Calculated properties

r2SCAN meta-GGA gives an extra Mo atom in borophosphosilicate glass with three B and two P to 14 Si (charge +1, mean over cells' lowest sites) (remark: this method missed its lab check; the glass is a bond-switching model) a distance from Mo to its nearest atom of 1.90 Å.